[HSE06+D3] Cd₂Al₂Se₅ (space group P3̄m1): calculated energy gap = 1.34 eV
[LDA] GaCl₂I (space group C2/m), pressure: 4.5 GPa: calculated energy gap = 2.75 eV
[PET-OMAD-S (machine-learned potential)] ordered Ga₀.₂Al₀.₈N (space group I4/m): K_0 = 259 GPa
[optB88-vdW] Ru3Al2Sn (space group P-3m1) (remark: doubtful: it includes the strain energy of another functional's geometry): ΔH_f = -0.39 eV/atom
[r2SCAN+D3(BJ)-ATM] BaGeTeO₆ (space group P6̄c2): static relative permittivity = 8.9
[r2SCAN] ferroelectric orthorhombic hafnium oxide, -3% uniaxial strain parallel to [001]: unit cell dimension a = 5.253 Å, lattice constant b = 5.044 Å, lattice constant c = 4.886 Å, mass per unit volume = 10.80 g cm⁻³, mean NN distance = 2.049 Å, minimum first-shell coordination distance d_min of O = 2.024 Å; vs lab value: unstrained HfO2 (phase not stated): density 10.2 g/cm³
[HSE06] Hf₂NbC₃ (space group P3̄m1): K_0 = 276 GPa
[PBEsol] Ba₄SbICl₄ (space group Cm), +0.5% uniaxial strain parallel to [010]: lowest optical-branch frequency at the BZ center (negative for an imaginary mode) = 38.31 cm-1, relative permittivity ε_r (electronic contribution, averaged over directions) = 4.359, directionally averaged long-wavelength refractive index = 2.088
[r2SCAN] Sc₂YN₃ (space group P2₁/m) (remark: without LO-TO splitting): highest Γ-point phonon frequency = 638 cm-1
[r2SCAN+D3(BJ)-ATM] BiSbOSe₂ (space group Cmc2₁): hole eff. mass (directional harmonic avg.) = 0.505 m0
[rVV10] LiGeAs (space group R3̄m), with the lattice vectors of LiSnAs: lowest optical-branch frequency at the BZ center (negative for an imaginary mode) = 35.60 cm-1
[PBEsol] Ca₄Te₃O (space group Pm3̄m): V/N = 27.9 Å³/atom